Calculated properties

Mn 2-mer on clean Si(100) reconstructed p(2×2) with buckled dimers, lowest form found, unreacted with the surface; HSE06+D3(BJ)//r2SCAN+rVV10 (remark: the same calculation in r2SCAN+rVV10 missed its lab check); E_b/n relative to isolated gas-phase atoms (positive = bound) 2.66 eV
a 2-atom Al cluster on monolayer WSe2, lowest form found, unreacted with the surface; HSE06+D3(BJ)//r2SCAN+rVV10 (remark: the same calculation in r2SCAN+rVV10 missed its lab check); E_b/n relative to isolated gas-phase atoms (positive = bound) 1.58 eV